Calculations on monoclinic BiCdO2Cl in P21/m, monoclinic with PBE+D3(BJ) yield a mean interlayer distance of 5.983 Å.